Simulation summary

At the r2SCAN meta-GGA level, Fe5Ni3B4 [Pm] (remark: doubtful: it includes the strain energy of another functional's geometry) shows a mixing energy relative to Ni$_{2}$B and Fe$_{2}$B in the I4/mcm structure of 35.6 meV atom⁻¹.